First-principles data

Crystal  Space group  Method  Remark  Result
Ti3TaC2N2  R-3m  DFT (r2SCAN)  -  volume per atom 10.1 A^3/atom
intermetallic MgIn6Sn2  P-3m1  hybrid DFT (HSE06)  doubtful: it includes the strain energy of another functional's geometry  formation energy from the elements 0.03 eV per atom